GaIrSe3 (R3m, no. 160) by r²SCAN+rVV10 -> calculated minimum direct band gap 1.25 eV
Ba3Nb6Si4O26 (P-62m, no. 189) by HSE06 -> calculated minimum direct band gap 3.87 eV
Zn2I3Br3 (C2) by r²SCANh -> calculated minimum direct band gap 2.96 eV, calculated band gap with SOC 2.65 eV, ρ_calc 4.14 g cm⁻³, E_compound − E_competing phases 5 meV per atom
RbCu2TaTe4 (Ama2) by HSE06 -> calculated minimum direct band gap 1.79 eV
CaZn3O4 (Pmn21) by HSE06 -> calculated minimum direct band gap 3.22 eV
CuAsTe (C2/c, no. 15) by HSE06 -> calculated minimum direct band gap 0.65 eV
Pd2Al2O7 (C2/m, no. 12) by HSE06 -> calculated minimum direct band gap 3.27 eV
LaBiO4 (C2/c, no. 15) by HSE06 -> calculated minimum direct band gap 2.73 eV, ρ_calc 7.74 g cm⁻³, E_compound − E_competing phases 36 meV per atom